Computed values

hexagonal Al6MnGe2 (No. 189), on the lattice of MnAl6Si2 by WC → density of states within about 0.2 eV of the Fermi energy 0.353 states/eV per atom
Y2AgCd (P4/mmm), +3.6% biaxial strain in the (001) plane, other dimensions held by mBEEF → density of states within about 0.2 eV of the Fermi energy 0.694 states/eV per atom, average electron speed at the Fermi level 4.252 10⁵ m/s, strain energy 26.00 meV atom⁻¹, mean biaxial stress (tension positive) 4.429 GPa
Pt7Pb (Fm-3m), +1% biaxial strain in the (110) plane by r2SCAN (remark: doubtful: the average over energy may be far from the value at the Fermi level itself, and can even change the other way) → density of states within about 0.2 eV of the Fermi energy 1.113 states/eV per atom
monoclinic TiWS4 (No. 8) by rev-vdW-DF2 → density of states within about 0.2 eV of the Fermi energy 0.570 states/eV per atom
PtPdGeSi (P4mm) by HSE06 → density of states within about 0.2 eV of the Fermi energy 0.130 states/eV per atom, G_VRH 66.36 GPa, E_Hill 175.8 GPa, elastic tensor component C11 189.2 GPa, elastic tensor component C12 144.6 GPa, elastic tensor component C13 130.8 GPa
tetragonal TiCuAu2Te4 (No. 121) by vdW-DF2 → density of states within about 0.2 eV of the Fermi energy 0.711 states/eV per atom
hexagonal CuPdCo4 (No. 174), +0.8% uniaxial strain along [11-20] by HSE06 (remark: doubtful: the cells may be in different spin or electronic states, so their differences needn't come from the stated change) → density of states within about 0.2 eV of the Fermi energy 0.378 states/eV per atom, spin polarization near the Fermi level -29.54 %, largest atomic spin magnetic moment 2.209 μB
tetragonal V2Si (No. 139) by PBEsol → density of states within about 0.2 eV of the Fermi energy 0.594 states/eV per atom, average electron speed at the Fermi level 3.343 10⁵ m/s
Au3BiS4 (C2/m) by PBEsol → density of states within about 0.2 eV of the Fermi energy 0.235 states/eV per atom
cubic Al (No. 223) by r2SCAN (remark: doubtful) → density of states within about 0.2 eV of the Fermi energy 0.356 states/eV per atom
orthorhombic Pt2Cr (No. 71), on the lattice of NbPt2 by AM05 → density of states within about 0.2 eV of the Fermi energy 1.473 states/eV per atom, average electron speed at the Fermi level 3.002 10⁵ m/s, spin polarization near the Fermi level 58.86 %, largest atomic spin magnetic moment 2.472 μB
Zr2CoGe2 (C2/m), at 20 GPa by PBEsol → density of states within about 0.2 eV of the Fermi energy 0.525 states/eV per atom
trigonal FeBaGeO6 (No. 149) by rSCAN → density of states within about 0.2 eV of the Fermi energy 0.534 states/eV per atom, spin polarization near the Fermi level 78.07 %, largest atomic spin magnetic moment 2.380 μB
tetragonal CuPt5Si (No. 123) by PBEsol → density of states within about 0.2 eV of the Fermi energy 0.792 states/eV per atom, G_VRH 80.76 GPa, E_Hill 217.9 GPa, elastic tensor component C11 326.0 GPa, elastic tensor component C12 216.8 GPa, elastic tensor component C13 193.9 GPa
B20 SnRh, at 4.5 GPa by r2SCAN → density of states within about 0.2 eV of the Fermi energy 0.260 states/eV per atom
tetragonal ZnSr2Ba2 (No. 139), +2.25% uniaxial strain along [100], other dimensions held by OFR2 → density of states within about 0.2 eV of the Fermi energy 1.260 states/eV per atom